Task: estimate the rev-vdW-DF2 result for W6S8Te3Se in Cm.
Answer: average distance d_avg from Se to the 3 nearest atoms 2.526 Å and average distance d_avg from Te to the 3 nearest atoms 2.707 Å

Q: What does r2SCAN+D3(BJ) give for ordered TaSe₀.₇₅S₁.₂₅ in No. 8?
A: The average distance d_avg from Se to the 3 nearest atoms is 2.590 Å and the average distance d_avg from S to the 3 nearest atoms is 2.464 Å.

Q: What does r2SCAN+D3(BJ) give for In2Se3S2 in Cm?
A: The average distance d_avg from Se to the 3 nearest atoms is 2.595 Å and the average distance d_avg from S to the 3 nearest atoms is 2.568 Å.

Q: What does r2SCAN+rVV10 give for W4SeS2Te5 in Cm?
A: The average distance d_avg from Se to the 3 nearest atoms is 2.549 Å and the average distance d_avg from S to the 3 nearest atoms is 2.423 Å.

Q: What does r2SCAN+D3(BJ) give for HfZrVTe₄Se₂ in No. 1?
A: The average distance d_avg from Se to the 3 nearest atoms is 2.629 Å.

Q: What does r2SCAN+rVV10 give for Co₃NiSe₂S₆ in No. 12?
A: The average distance d_avg from Se to the 3 nearest atoms is 2.346 Å and the average distance d_avg from S to the 3 nearest atoms is 2.239 Å.

Task: estimate the r2SCAN+D3(BJ) result for Hf₂Zr₂Se₃STe₄ in No. 8.
Answer: average distance d_avg from Se to the 3 nearest atoms 2.712 Å and average distance d_avg from S to the 3 nearest atoms 2.586 Å

Task: estimate the GGA-PBEsol result for Ta₂TeSe₂ in No. 6.
Answer: average distance d_avg from Se to the 3 nearest atoms 2.600 Å and average distance d_avg from Te to the 3 nearest atoms 2.786 Å

Task: estimate the r2SCAN+D3(BJ) result for TiPt₃S₃Te₄Se in No. 8.
Answer: average distance d_avg from Se to the 3 nearest atoms 2.641 Å and average distance d_avg from Te to the 3 nearest atoms 2.696 Å

Task: estimate the r2SCAN+D3(BJ) result for HfZrSeSTe₂ in No. 12.
Answer: average distance d_avg from Se to the 3 nearest atoms 2.708 Å and average distance d_avg from S to the 3 nearest atoms 2.596 Å

Task: estimate the r2SCAN+rVV10 result for PtTa2Te2Se4 in C2/m.
Answer: average distance d_avg from Se to the 3 nearest atoms 2.610 Å and average distance d_avg from Te to the 3 nearest atoms 2.751 Å

Task: estimate the r2SCAN+D3(BJ) result for HfTi₂Te₂Se₄ in No. 15.
Answer: average distance d_avg from Se to the 3 nearest atoms 2.590 Å and average distance d_avg from Te to the 3 nearest atoms 2.804 Å

Task: estimate the r2SCAN meta-GGA result for SrScAgTe₂Se in No. 36.
Answer: average distance d_avg from Se to the 3 nearest atoms 2.723 Å

Q: What does r2SCAN+D3(BJ) give for W3SeS4Te in Cm?
A: The average distance d_avg from Se to the 3 nearest atoms is 2.540 Å and the average distance d_avg from S to the 3 nearest atoms is 2.406 Å.